First-principles data

Calculations on the (11-20) surface plane of Al3 Ge2 La3 Pd1 (space group P-62m, No. 189) (terminated by Al over 2 La and, on the other side, terminated by 2 Al over PdGe2) with r2SCAN yield a mean surface energy of 0.97 J/m² and a mean tensile surface stress averaged over directions of 0.8 N/m.

Calculations on the (100) surface plane of C1 Cr2 Si2 Y2 (space group C2/m, No. 12) (terminated by a half-occupied layer of Y over C and, on the other side, terminated by a half-occupied layer of Y over Si) with r2SCAN yield a mean surface energy of 2.01 J/m² and a mean tensile surface stress averaged over directions of 0.4 N/m.

Calculations on the (101) surface plane of Ge1 Ni2 Si1 (space group Pmn21, No. 31) (terminated by Ge over Ni and, on the other side, terminated by Si over Ni) with r2SCAN yield a mean surface energy of 1.51 J/m² and a mean tensile surface stress averaged over directions of 0.3 N/m.

Calculations on the (101) surface of HoOs2Si2 (space group I4/mmm) (ending in Ho over Os and, on the other side, ending in Os over Si) with r2SCAN yield a mean surface energy of 2.63 J/m² and a mean tensile surface stress averaged over directions of 1.1 N/m.

Calculations on the (001) surface plane of Al2 Cu1 Ir1 (space group Cmme, No. 67) (terminated by 2 Cu over Al and, on the other side, terminated by Al over Ir) with r2SCAN yield a mean surface energy of 2.15 J/m² and a mean tensile surface stress averaged over directions of 1.2 N/m.

Calculations on the (10-11) surface plane of Co1 Fe7 (space group R-3m, No. 166) (terminated by Fe over Fe, Fe and Co and, on the other side, terminated by Fe over Fe, Fe, Fe and Co) with r2SCAN yield a mean surface energy of 2.71 J/m² and a mean tensile surface stress averaged over directions of 2.5 N/m.

Calculations on the (111) surface plane of B2 VFe (terminated by Fe over V and, on the other side, terminated by V over Fe) with r2SCAN yield a mean surface energy of 2.65 J/m² and a mean tensile surface stress averaged over directions of 1.0 N/m.

Calculations on the (100) surface plane of Nb1 Ni4 Rh1 (space group F-43m, No. 216) (terminated by Rh over 2 Ni and, on the other side, terminated by 2 Ni over Nb) with r2SCAN yield a mean surface energy of 2.72 J/m² and a mean tensile surface stress averaged over directions of 2.2 N/m.

Calculations on the (001) surface plane of Co1 Ga8 Y2 (space group P4/mmm, No. 123) (terminated by 2 Ga over YGa and, on the other side, terminated by YGa over 2 Ga) with r2SCAN yield a mean surface energy of 0.81 J/m² and a mean tensile surface stress averaged over directions of 1.8 N/m.

Calculations on the (102) surface plane of C2 Ni1 Sr1 (space group Amm2, No. 38) (terminated by Ni over Sr and, on the other side, terminated by 2 C over Sr) with r2SCAN yield a mean surface energy of 0.94 J/m² and a mean tensile surface stress averaged over directions of -1.0 N/m.

Calculations on the (0001) surface plane of Ca2 Ge1 Pd3 (space group R-3m, No. 166) (terminated by Ge over Ca and, on the other side, terminated by Ca over 3 Pd) with r2SCAN yield a mean surface energy of 1.05 J/m² and a mean tensile surface stress averaged over directions of 2.3 N/m.

With r2SCAN, we obtain for the (10-1) surface of Sc4PSe2S (space group P2/m) (ending in Sc2PSe over Sc and, on the other side, ending in Sc over SeS) a mean surface energy of 0.66 J/m² and a mean tensile surface stress averaged over directions of 1.8 N/m.

Calculations on the (010) surface plane of Ba1 Sn2 Zn1 (space group Cmcm, No. 63) (terminated by Zn over 2 Sn and, on the other side, terminated by Ba over Sn) with r2SCAN yield a mean surface energy of 0.71 J/m² and a mean tensile surface stress averaged over directions of 0.0 N/m.

With r2SCAN, we obtain for the (110) surface plane of Hf1 V2 (space group I4122, No. 98) (terminated by 2 V over Hf and, on the other side, terminated by Hf over 2 V) a mean surface energy of 2.36 J/m² and a mean tensile surface stress averaged over directions of 0.7 N/m.

With r2SCAN, we obtain for the (40-1) surface plane of K1 Se8 Ti5 (space group C2/m, No. 12) (terminated by Se over Ti and, on the other side, terminated by Se over Se and Ti) a mean surface energy of 0.41 J/m² and a mean tensile surface stress averaged over directions of 0.6 N/m.

Calculations on the (01-12) surface of DyAu3Al7 (space group R-3c) (ending in Au over Al and Dy and, on the other side, ending in Al over Al and AuAl) with r2SCAN yield a mean surface energy of 1.39 J/m² and a mean tensile surface stress averaged over directions of 1.2 N/m.